DFT results

Compound	Space group	System	Method	Remark	Result
Mn4GaSe8	No. 216	-	DFT-r2SCAN	-	volume per atom 22.1 Å3/atom
ordered NiGa0.5Al0.5	No. 225	interstitial hydrogen atom (H_{i})	DFT-r2SCAN	in a cell of 16 atoms	binding energy of an extra hydrogen atom to the host lattice -0.90 eV; ΔV on adding one H atom 3.9 Å^3
LiCd2Zn2AlS6	P1	-	r2SCAN+rVV10	-	heat of formation -1.06 eV/atom
TiNbSe4	No. 10	-	r2SCAN+D4	-	calculated VBM–CBM gap 0.00 eV
Lu2Al2S2F7	No. 139	(110) facet	DFT-r2SCAN	-	surface energy γ 0.71 J/m^2
Rb2NaYH6	No. 225	-	DFT-r2SCAN	-	density ρ 2.61 g/cm^3; energy relative to competing phases 77 meV atom⁻¹; E_coh 2.44 eV/atom
Cs2AgCl3	No. 62	-	r2SCAN+rVV10	-	heat of formation -1.78 eV/atom
Al4CON2	I-42m	-	DFT-r2SCAN	-	density ρ 3.16 g/cm^3; energy relative to competing phases 73 meV atom⁻¹; E_coh 5.80 eV/atom
Ga38AsN37	No. 143	-	DFT-r2SCAN	-	calculated VBM–CBM gap 2.06 eV
Ti2Ta2AlC3	No. 194	(10-12) facet	DFT-r2SCAN	-	vacuum work function 4.00 eV
Ca3Nb4O12F2	C2/c	-	DFT-r2SCAN	-	shear modulus μ 54 GPa; Young's modulus 139 GPa
MgAu2	I4/mmm	-	DFT-r2SCAN	-	net magnetization 0.00 μB/atom
Zr6GeSi	P-4	-	DFT-r2SCAN	-	bulk elastic modulus 116 GPa
Ti2Ta2O9	No. 15	-	DD-r2SCANH with spin-orbit coupling	-	calculated VBM–CBM gap 4.28 eV
Bi4Nb10WTcO36	No. 2	-	r2SCANh	-	volume per atom 12.7 Å3/atom
K3LaF6	No. 206	-	r2SCAN+rVV10	-	density ρ 2.94 g/cm^3; energy relative to competing phases 88 meV atom⁻¹; E_coh 4.77 eV/atom